We ran r2SCAN meta-GGA on Sn substituting for Al at the (211) twin boundary in θ-CuAl2 (solute on the Al site 3.3 Å away from the interface plane, boundary area of 0.74 nm² per solute atom) (remark: not checked against measurements) and found that its solute segregation energy, referenced to a substitutional site in bulk CuAl2 (negative values favour segregation) is -0.01 eV.